r2SCAN meta-GGA run on ordered In0.5Ga0.5AlO3 in R3 finished: CBM effective mass = 0.33 mₑ
rSCAN run on InVC2 in R3m finished: CBM effective mass = 0.70 mₑ
DFT (PBE) run on LaScBiAlO6 in R3 finished: CBM effective mass = 1.17 mₑ
DFT (PBE) run on HfSnSiGeO8 in Cm finished: CBM effective mass = 0.41 mₑ
vdW-DF run on Cd6Te5Se in Cm finished: CBM effective mass = 0.04 mₑ
r2SCAN meta-GGA run on KTlTiF6 in P3m1 (remark: doubtful) finished: CBM effective mass = 8.69 mₑ
DFT (PBEsol) run on Na4O12I3Br in R3 (remark: doubtful) finished: CBM effective mass = 2.32 mₑ
DFT-LDA run on InAl3As3Sb in Cm finished: CBM effective mass = 0.09 mₑ
DFT (PBEsol) run on ordered MgSn0.5Si0.5N2 in I-4 finished: CBM effective mass = 0.26 mₑ
r²SCAN+D3(BJ) run on In3Al2As4Sb in P1 finished: CBM effective mass = 0.06 mₑ
DFT-LDA run on ordered NaBiSe1.5S0.5 in Imm2 (remark: doubtful: the k-points may have missed a band edge, or a crossing of bands) finished: CBM effective mass = 0.10 mₑ
DFT (PBE) run on ordered YGa2Sc0.5Al0.5N4 in P3m1 finished: CBM effective mass = 0.24 mₑ
DFT (PBE) run on BeCdHg2Zn4Se4Te4 in Fmm2 finished: CBM effective mass = 0.07 mₑ
PW91 run on ordered Sn0.25Si0.75O2 in C2 finished: CBM effective mass = 0.79 mₑ
optB88-vdW run on ordered W0.75Mo0.25S1.5Se0.5 in Cm, sheet, 2-layer stack (remark: doubtful) finished: CBM effective mass = 0.52 mₑ
PBE+D3(BJ) run on Cu2GaBSe4 in I-4 finished: CBM effective mass = 0.10 mₑ